Calculated properties

FeBr2, freestanding sheet, 180°-twisted bilayer, Br-on-Br stacking / DFT (PBEsol) / net spin moment 1.3 Bohr magnetons per atom